formula	space group	system	functional	remark	result
Ti8In	I4/mmm, tetragonal	-	vdW-DF-cx	doubtful: it includes the strain energy of another functional's geometry	E_f -0.05 eV per atom
ZrTi5C6	P-3m1, trigonal	neutral vacant titanium site (site 3 of 3), 48-atom cell	TASK	doubtful: the cell's symmetry or starting geometry may have kept it from a lower structure	DOS within ~0.4 eV of E_F 0.210 states/eV per atom
PbClI	P3m1	sheet, 4 layers	HSE12	doubtful	conduction band minimum below the vacuum level 3.50 eV
Y2ScAs2	P4/mbm	neutral As interstitial, 30-atom cell, from the pure elements	AM05	doubtful: it includes the strain energy of another functional's geometry	defect formation enthalpy ΔH_f -1.47 eV
Ba3Mg2Zn	P4/mmm, tetragonal	cadmium-for-zinc substitution, 1 in 4	rev-vdW-DF2	-	DOS within ~0.4 eV of E_F 0.940 states/eV per atom
MoFe2B4	Immm, orthorhombic	(001) surface, 18.8 Å film	GGA-PBEsol	-	electron work function 4.67 eV
Ta3Au	P4/mmm, tetragonal	(110) surface, 7.1 Å film	GGA-PBEsol	-	electron work function 4.66 eV
Sc3BC3	P4/mmm, tetragonal	-	SevenNet-l3i5 (machine-learned potential)	-	cell volume per atom 12.4 Å^3/atom
La2LuNiAl3Ge2	Amm2, orthorhombic	-	r²SCAN	-	ρ_calc 6.492 g/cm^3; ⟨d_NN⟩ 2.723 Å; lattice parameter a 4.188 Å; b lattice parameter 12.92 Å; c lattice constant 6.975 Å; average bond length from Lu to its 11 closest atoms 3.062 Å
Y8NSe3S3	R-3m, rhombohedral	neutral vacant yttrium site (5-fold site), 30-atom cell	r²SCAN	-	average outward displacement of the defect's nearest neighbors 0.032 Å; maximum change in position of a host atom 0.320 Å
MgSc2Pd3	P4/mmm	-	r2SCAN+D3(BJ)	-	calculated electronic band gap 0.00 eV
In2CuAu3Sn3	P3m1	(11-20) surface, 4.6 Å film	PET-MAD-S 1.6 (machine-learned potential)	-	γ_surf 0.63 J m⁻²